Calculated properties

r²SCAN run on cubic O₈SiSn₆ in No. 216, Bi substitutional on Si, substituted fraction x = 1/4 finished: computed HOMO-LUMO energy gap ΔEHL = 0.000 eV
r²SCAN+rVV10 run on tetragonal indium copper iron selenide InCuFe₂Se₄ in No. 121, neutral In interstitial, 32-site supercell (remark: doubtful: the moment doesn't fit the electron count, so bands are partly filled on this k-mesh) finished: computed HOMO-LUMO energy gap ΔEHL = 0.000 eV
HSE run on tetragonal niobium boride Nb₃B₂ in No. 127, S substitutional on B, substituted fraction x = 1/12 finished: ΔE_sub = 0.1 eV
r²SCAN+SOC run on tetragonal TiRu₂Pt₂Al₃ intermetallic in No. 99 finished: DOS within ~0.2 eV of EF = 0.284 states/eV per atom
OFR2 run on monoclinic zirconium titanium nickel silicide Zr₃Ti₄NiSi₈ in No. 6, neutral missing Ti atom (7-fold site), 32-site supercell finished: DOS within ~0.4 eV of EF = 0.529 states/eV per atom
r²SCAN run on monoclinic scandium aluminum silicide Sc₂Al₃Si₂ in No. 12 finished: bulk modulus B = 102 GPa
HSE run on tetragonal palladium nickel selenide PdNi₅Se₈ in No. 119, neutral missing Se atom (next to 4 Ni), 28 atoms per supercell, pure elements as reference (remark: doubtful: it includes the strain energy of another functional's geometry) finished: formation energy E_f = 1.2 eV
GGA-PBEsol run on triclinic Ge₂Mg₃O₁₂Si₂Zn in No. 1 finished: conduction-band effective mass = 0.39 mₑ
SOGGA run on tetragonal Nb₂MoRu intermetallic in No. 123, neutral missing Mo atom, 32 atoms per supercell, pure elements as reference (remark: doubtful: it includes the strain energy of another functional's geometry) finished: formation energy E_f = 2.8 eV
GGA-PBEsol run on orthorhombic HLiNd₂O₃ in No. 71, (010) surface plane, 5.5-Å-thick slab finished: magnetization M = 0.9 μB/atom
r²SCAN run on tetragonal SrZn₂Al₆ intermetallic in No. 123, neutral missing Sr atom, 36-site supercell finished: DOS within ~0.4 eV of EF = 0.393 states/eV per atom
GGA-PBEsol run on tetragonal indium phosphide InP in No. 136, (100) surface plane, 10.8-Å-thick slab finished: surface formation energy = 0.5 J m-2 [experiment: InP (F-43m): surface energy = 0.86 J/m² (single crystal, (110) face, indentation bend fracture)]